Simulation summary

Within r²SCAN-D4/SMD//B3LYP-D4 with 12 explicit outer waters, [Ru(H2O)6]^3+ + C6H4N3^- <=> [Ru(C6H5N3)(OH)(H2O)4]^2+ + H2O (aqueous) (ligand, in any protonation state: benzotriazole) (remark: the same calculation in ωB97M-V/SMD missed its lab check; the method's mean absolute error on like measurements is 1.9 log units) is found to have a log₁₀ K_bind (25 °C) of 15.9.
the aqueous-phase conversion of [Fe(H2O)6]³⁺ to [FeBr(H2O)5]²⁺ by coordination of Br⁻ and loss of H2O was studied in PBE0-D3(BJ)/SMD//B3LYP-D4 with 12 explicit outer waters (remark: the same calculation in ωB97M-V/SMD missed its lab check; the method's mean absolute error on like measurements is 2.2 log units), where its log₁₀ K_bind (25 °C) equals 0.7.
Within PBE0-D3(BJ)/SMD//B3LYP-D4 with 12 explicit outer waters, the replacement of H2O in [AuCl3(H2O)] by Cl⁻ to form [AuCl4]⁻ in aqueous solution (remark: the same calculation in ωB97M-V/SMD missed its lab check; the method's mean absolute error on like measurements is 2.2 log units) is found to have a log₁₀ K_bind (25 °C) of 4.6.
the formation of [Ni(C6H15NO3)(H2O)2]²⁺ from [Ni(H2O)6]²⁺ and C6H15NO3 with release of 4 H2O in aqueous solution (ligand, in any protonation state: triethanolamine) was studied in r²SCAN-D4/SMD//B3LYP-D4 with 12 explicit outer waters (remark: the same calculation in ωB97M-V/SMD missed its lab check; the method's mean absolute error on like measurements is 1.9 log units), where its log₁₀ K_bind (25 °C) equals 10.2.